At the PBE level, ScYN2 in P4/mmm shows a formation energy from the elements of -1.74 eV per atom.